Computed values

| Crystal | Symmetry | System | Theory | Remark | Result |
|---|---|---|---|---|---|
| LaScNiS3 | P21/m | (010) surface, 9.3 Å film | HSE06 | - | computed electronic band gap 0.25 eV |
| Ge<sub>11</sub>Sn<sub>3</sub> | No. 160 | neutral point defect V<sub>Ge</sub> (site 7 of 11), 42-atom supercell, Ge-rich conditions | HSE06 | doubtful: it includes the strain energy of another functional's geometry | formation energy 1.68 eV |
| Ba<sub>2</sub>LuO<sub>6</sub>W(110) | No. 225 | 8.8 Å thick | r²SCAN | - | surface formation energy 1.32 J m⁻² |
| MoSe<sub>6</sub>W | No. 38 | - | rVV10 | - | computed electronic band gap 0.00 eV |
| CaZr3N4 | P63/mmc | neutral Zr vacancy (site 2 of 2), 48-atom cell, from the pure elements | r²SCAN | - | formation energy 4.46 eV |
| BaCu<sub>2</sub>Si | No. 59 | - | HSE06 | doubtful: it includes the strain energy of another functional's geometry | formation enthalpy -0.27 eV/atom |
| MoNbS<sub>2</sub>Se<sub>2</sub> | No. 2 | neutral point defect Mo<sub>Se</sub> (next to 2 Mo and 1 Nb), supercell of 24 atoms | GFN1-xTB (tight binding) | - | mean density of states in a window of roughly ±0.4 eV centred on E<sub>F</sub> 0.605 states/eV per atom |
| C<sub>2</sub>NiPu | No. 38 | - | GGA-PBEsol | - | mean density of states in a window of roughly ±0.4 eV centred on E<sub>F</sub> 1.518 states/eV per atom; spin polarization around the Fermi energy 78.51 %; maximum local spin moment 4.492 μB |